Computed values

In the lab, CoFe (Pm-3m) at ambient pressure shows a saturation moment per atom of 2.5 μB (0 K). DFT-LDA predicts that CsCl-type CoFe (at 1.5 GPa) has a magnetic moment of 2.13 μB/atom.
When TlCl (CsCl structure, Pm-3m) is measured, the band gap is 3.25 eV (4.2 K, indirect, X6+ to R6-). GW (G0W0@PBE) gives TlCl (thallium chloride) (space group Fm-3m) a theoretical band gap of 3.96 eV.